DFT results

r2SCAN predicts that Ga3B4P7 (I-4m2, #119) has an a-axis lattice constant of 3.445 angstrom and a lattice constant c of 35.49 angstrom.